Calculations on BrKO3 (R3m, no. 160) with HSE06@PBE yield a computed VBM–CBM gap of 5.25 eV. Calculations on ordered Cd0.5Zn0.5S (P3m1, no. 156) ((0001)-plane biaxial strain: +1%, cell clamped out of plane) with PBEsol yield a hole effective mass mh* harmonically averaged over directions of 0.395 m_0, a ΔE vs. the undeformed cell of 1.632 meV per atom and an average of the two in-plane principal stresses (tension taken as positive) of 1.438 GPa. With PBE, we obtain for Co3Rh (Cmmm, no. 65) a unit cell dimension a of 5.148 Å, a b of 7.190 Å, a unit-cell parameter c of 2.593 Å, a volumetric mass density of 9.679 g/cm^3, an avg. NN distance rNN of 2.563 Å and a shortest distance between rhodium and a neighbouring atom of 2.563 Å. Calculations on CGe4Si4Zr (R3m, no. 160) with LDA yield an atomic volume of 19.1 Å³/atom.